{"formula": "a-Al2O3 with OH (reconstructed), OH → Cl at 5.4 nm⁻²", "case": "recoil ejection of AlCl from the surface, kick along the outward normal to the group fragment of 1 Al and 1 Cl as a whole with ligands that it shared with its neighbours, which has 3 Al-O and 1 Cl-Al bonds to the surface and whose Al lies 3.80 Å below the highest atom, 1.11 nm² cell at 0 K", "xc": "r²SCAN", "remark": "a learned potential made the glass", "average Al-O bond length to the surface before the kick [angstrom]": 1.76, "d(Cl–Al) for the bond to the surface before the kick [angstrom]": 2.58, "pre-kick Al-Cl bond length in the group [angstrom]": 2.17, "initial net Bader charge of the group [e]": 1.65, "QTAIM charge of the kicked Al atom prior to the kick [e]": 2.46, "average Bader charge on the bonded Al neighbours prior to recoil [e]": 2.47}